Calculated properties

DFT (r2SCAN) gives BiPtTeO6 (P-31c) an average QTAIM charge of Bi of 2.01 e, an average QTAIM charge of Pt of 1.52 e, an average QTAIM charge of Te of 3.01 e and an average QTAIM charge of O of -1.09 e.
DFT (r2SCAN) gives Ba2CaTeO6 (Fm-3m) an average QTAIM charge of Ba of 1.60 e, an average QTAIM charge of Ca of 1.58 e, an average QTAIM charge of Te of 3.42 e and an average QTAIM charge of O of -1.37 e.
r2SCAN+rVV10 predicts that the rubidium lead uranium telluride Rb2PbUTe4 (P2/m) has an average QTAIM charge of Rb of 0.78 e, an average QTAIM charge of Pb of 0.80 e, an average QTAIM charge of U of 1.81 e and an average QTAIM charge of Te of -1.04 e.
DFT (r2SCAN) predicts that TiMnNi2Pt2Al2 (P-4m2) has an average QTAIM charge of Ti of 1.52 e, an average QTAIM charge of Mn of 0.83 e, an average QTAIM charge of Ni of -0.63 e, an average QTAIM charge of Pt of -2.40 e and an average QTAIM charge of Al of 1.85 e.
DFT (r2SCAN) predicts that the Ba-Rh-Sn compound Ba2Rh3Sn (R-3m) has an average QTAIM charge of Ba of 1.10 e, an average QTAIM charge of Rh of -0.76 e and an average QTAIM charge of Sn of 0.07 e.
DFT (r2SCAN) gives the Ca-Pd-Cu-Sn compound CaPd4CuSn2 (R-3m) an average QTAIM charge of Ca of 1.40 e, an average QTAIM charge of Pd of -0.64 e, an average QTAIM charge of Cu of 0.24 e and an average QTAIM charge of Sn of 0.45 e.
DFT (r2SCAN) predicts that Ti3MnCu2Al3 (P-62m) has an average QTAIM charge of Ti of 1.11 e, an average QTAIM charge of Mn of -1.88 e, an average QTAIM charge of Cu of -1.45 e and an average QTAIM charge of Al of 0.49 e.
DFT (r2SCAN) gives the Cr-Ni compound CrNi3 (I4/mmm) an average QTAIM charge of Cr of 0.85 e and an average QTAIM charge of Ni of -0.28 e.
DFT (r2SCAN) gives the zinc indium fluoride ZnInF3 (Pm-3m) an average QTAIM charge of Zn of 1.51 e, an average QTAIM charge of In of 0.96 e and an average QTAIM charge of F of -0.82 e.
DFT (r2SCAN) gives the Hf-Zr-Zn-Al compound HfZrZn2Al (Amm2) an average QTAIM charge of Hf of 1.06 e, an average QTAIM charge of Zr of 1.10 e, an average QTAIM charge of Zn of -0.96 e and an average QTAIM charge of Al of -0.25 e.
r2SCAN+rVV10 predicts that the rubidium uranium titanium selenide Rb2U2TiSe6 (C2/m) has an average QTAIM charge of Rb of 0.81 e, an average QTAIM charge of U of 1.91 e, an average QTAIM charge of Ti of 1.58 e and an average QTAIM charge of Se of -1.17 e.
r2SCAN+U predicts that Ruddlesden–Popper Sr3V2O7 has an average QTAIM charge of Sr of 1.60 e, an average QTAIM charge of V of 2.20 e and an average QTAIM charge of O of -1.32 e.